Computed values

Calculations on amorphous SiO2/largely crystalline HfO2 with a mixed oxide layer of 75% Zr and 25% Mg with r²SCAN (remark: a learned potential made the glass) yield a shift in threshold voltage of -0.092 V, an increase in stack thickness of 2.312 Å and a ΔE per cation vs. crystalline oxide of 0.310 eV.

With r²SCAN, we obtain for an a-SiO2/mostly crystalline HfO2 interface with a 50/50 La/Lu mixed-oxide layer at 10.9×10¹⁴ cations per cm² (remark: a learned potential made the glass; this method failed its lab check) a shift in threshold voltage of -0.626 V, an increase in stack thickness of 4.019 Å and a ΔE per cation vs. crystalline oxide of -0.157 eV.

With r²SCAN, we obtain for amorphous SiO2/largely crystalline HfO2 with an oxide layer of 50% Gd and 50% Nb (remark: a learned potential made the glass) a shift in threshold voltage of -0.213 V, an increase in stack thickness of 3.031 Å and a ΔE per cation vs. crystalline oxide of -0.176 eV.

With r²SCAN, we obtain for amorphous SiO2/largely crystalline HfO2 with a mixed oxide layer of 50% Ge and 50% La (remark: a learned potential made the glass) a shift in threshold voltage of -0.325 V, an increase in stack thickness of 2.819 Å and a ΔE per cation vs. crystalline oxide of -0.192 eV.